Calculated properties

CdNiO$_3$ (cadmium nickel oxide) (R-3) by r2SCAN+U+rVV10 → E$_f$ -0.95 eV atom⁻¹
Sc$_3$InS$_6$ (scandium indium sulfide) (R3) by r²SCAN → E$_f$ -1.79 eV atom⁻¹